Compound & Space group & Method & Remark & E$_f$ [eV atom⁻¹] \\
\hline
Ta$_2$WN$_3$ & Amm2 & LAK & doubtful: it includes the strain energy of another functional's geometry & -0.82 \\